We ran ωB97M-V/SMD//B3LYP-D4 on the aqueous cleavage of the Si-N bond of Si(NH2)3-NH2 (a cluster model of silicon nitride) by HF with H3PO4 (3 further explicit waters, etchant at 1 mol/L, its parts already together, a second alternative to the lowest path found, associative path) (remark: this method missed its lab check; rough, as a constrained structure stands in for a saddle; ωB97M-V's Si-N barriers are far below those from measured etch rates) and found that its Gibbs energy barrier at 25 °C (largest rise from the reactants or any minimum reached first) is 48.1 kJ/mol.

We ran r2SCAN on r2SCAN+rVV10 geometries on the reaction Hf-O + H2S → Hf-SH + H-O of one molecule with one Hf-O bond in amorphous HfSiO4 network (attack at the Hf of one HfO6 unit, 2.02 Å bond taken as typical, leaving O shared by 3 Hf at 113° and 147° to this bond) (remark: barely checked against measurements; a learned potential made the glass; other bonds change too; probably about 0.2 eV too low, to judge by coupled cluster on molecules; the search is unsure in glasses with a metal; includes the molecule's move from another atom, where it may react more easily; the attacked bond doesn't fully break) and found that its activation barrier (from the molecule's lowest state beside the bond) is 0.91 eV.

When a shorted capacitor of polar (Pca21) Hf0.5Zr0.5O2 (001) on Ti-ended TiN(111) and under Ir(111) (8 cation planes thick, ordered alloy, rock-salt TiN and fcc Ir strained to fit the film, abrupt single-domain model, polarization counted from cubic fluorite, polarized toward the top interface) is calculated with LDA on r2SCAN+rVV10 geometries (remark: not checked against measurements; the top electrode is strained by up to 6.9%), the out-of-plane electric field in the film (negative if it opposes the polarization) is 9.2 MV/cm.

When Cu substituting for Ni at the coincidence interface of NiAl(110) with N-terminated wurtzite AlN(000-1) (one solute atom per 0.93 nm², matched at 8:11 surface cells, rotated by 12.4°, AlN strained by 3.7% and -2.7%) is calculated with PBEsol (remark: the same calculation in r2SCAN missed its lab check; an idealized interface, with no sites tried inside the AlN; the conductor would break within itself first; includes a transfer of charge that parted faces wouldn't have), the Rice-Wang change in the work of separation per solute atom (negative if embrittling) (solute on the AlN fracture surface) is -0.17 eV.

We ran harmonic transition-state theory on RPBE//rev-vdW-DF2 on the (CH3)3CN ligand dissociation Mo((CH3)3CN)2Cl2* → Mo((CH3)3CN)Cl2* + (CH3)3CN* on molybdenum(110) at an B precoverage of 24.0 nm⁻² (in-plane cell area 1.75 nm²) (remark: an adsorbed state may be short-lived; the barrier may be far too high, as the path may not begin at the reactant's lowest pose; the search may have missed a lower arrangement of the layer; may be too fast, as any rise to the separated fragments isn't counted) and found that its log10 of the forward rate constant in s⁻¹ (200 °C) is 5.6, its log10 of the forward rate constant in s⁻¹ (300 °C) is 7.5 and its log10 of the forward rate constant in s⁻¹ (400 °C) is 8.8.

We ran binary-encounter-Bethe (BEB) theory on G0W0 levels//ωB97X-D3(BJ) on gaseous Ir(CO)3(NO) (name: tricarbonyl(nitrosyl)iridium) (remark: not checked against measurements) and found that its peak total electron-impact ionization cross section is 18.1 Å² and its electron energy at the peak of the ionization cross section is 88 eV.

When an S atom (bonded to 4 F, and to 2 Ru of the surface) of intact adsorbed SF4 on (0001) face of ruthenium with 25% of its hcp hollows filled by oxygen in a 2×2 superstructure (adsorbed at an areal density of 0.99/nm²) is calculated with RPBE ΔSCF on r2SCAN+rVV10 geometries (remark: its lab check passed, but had no case like this; at best metastable, as a reacted form is lower; a bond of the surface opens), the core-level S 2p3/2 binding energy (from the Fermi level, calibrated to one measured line) is 166.57 eV.

We ran r2SCAN+rVV10//rev-vdW-DF2 on NH3 adsorbed on Rh(111) already carrying 11.9 F adatoms per square nanometre (in-plane cell area 1.01 nm²) (remark: the same calculation in rev-vdW-DF2 missed its lab check on clean surfaces; the slab's lower magnetic state isn't used) and found that its adsorption energy (negative if bound) is -2.47 eV and its change in adsorption energy from the clean surface (positive if weaker) is -1.21 eV.